amorphous multicomponent oxide with In, Ga and Zn cations in a mole ratio of 3:1:1, In atom (bonded to 6 O; 3.43 Å from the defect) at an O vacancy (charge +2; the missing O was bonded to 3 In; nearest metals In at 2.2 Å, In at 2.2 Å, In at 2.7 Å, In at 3.4 Å and In at 3.6 Å) by HSE06 on r2SCAN geometries (remark: such values missed their lab check, which had only other elements; a learned potential made the glass; includes a lasting rearrangement of the glass) -> quadrupole coupling C_Q of ¹¹⁵In 177 MHz
the aqueous conversion of [Bi(C3H4N2)(OH)(H2O)4]²⁺ (pentagonal pyramidal, singlet, ligand bound by 1 ring N, protonated at ring N) to [Bi(C3H4N2)(OH)(H2O)5]²⁺ (pentagonal bipyramidal, singlet, ligand bound by 1 ring N, protonated at ring N), balanced by liquid water; ligand, in any protonation state: pyrazole by PBE0-D3(BJ)/SMD//B3LYP-D4 with no outer waters (remark: not checked against measurements) -> standard Gibbs energy change at 25 °C 3.6 kJ/mol
gaseous HfF4(PMe3), name: tetrafluoro(trimethylphosphine)hafnium by r2SCAN-D4//ωB97X-D3(BJ) (remark: not checked against measurements; the ion is at best metastable; a dipole-bound anion wouldn't show in this basis) -> adiabatic electron affinity -0.06 eV
amorphous In2O3, H atom (neighbours In at 1.75 Å (which has 5 O), In at 2.26 Å (5 O); nearest O at 2.33 and 2.45 Å) at interstitial H (charge -1; as H on metal; nearest metals In at 1.8 Å, In at 2.3 Å, In at 2.5 Å, In at 2.5 Å and In at 3.2 Å) by LAK on r2SCAN geometries (remark: such values missed their lab check, which had only other elements; a learned potential made the glass; usually not the lowest form at this charge) -> quadrupole coupling C_Q of ²H 0.063 MHz, field-gradient asymmetry η 0.02
Zn_Rh in RhSi(011) (structure type MnP, Si termination, depth 3.3 Å), lattice constants ordered b < a < c by RPBE on rescaled rev-vdW-DF2 geometries (remark: the same calculation in rev-vdW-DF2 missed its lab check on pure metals) -> substitution energy (Zn taken from solid Zn, Rh returned to solid Rh) 1.85 eV
freestanding AlN thin film with (110) surfaces and 12 cation layers derived from the Fm-3m rocksalt structure, pristine surface by r2SCAN+rVV10 (remark: not checked against measurements) -> effective coordination number in cation layer 1 (counted from the surface, mean of both faces) 3.9, effective coordination number in cation layer 2 (counted from the surface, mean of both faces) 5.8, effective coordination number in cation layer 3 (counted from the surface, mean of both faces) 6.0, effective coordination number in cation layer 4 (counted from the surface, mean of both faces) 6.0, effective coordination number in cation layer 5 (counted from the surface, mean of both faces) 6.0, effective coordination number in cation layer 6 (counted from the surface, mean of both faces) 6.0
O substituting for N in a stack of amorphous SiO2 sandwiched between TiN(001) electrodes, with 1.7 nm⁻² of excess O, 4.2 Å into the electrode, measured from interface 2, bonded to 6×Ti, 8.6×10¹³/cm² by DFT (r2SCAN) (remark: one site in one model; only its sign was checked against measurements) -> shift of the electron barrier (positive if the effective work function rises) -0.02 eV
GaN, substitutional germanium on the gallium site, net charge +1 e by DFT (r2SCAN) (remark: such values missed their lab check) -> initial-state N 1s binding-energy shift from the perfect crystal (mean over 4 atoms 1.9 Å from the defect's centre) 0.96 eV